Computed values

CdSnZnSe3 in P3m1
functional: DFT (PBEsol)
ΔE_f: -0.4 eV per atom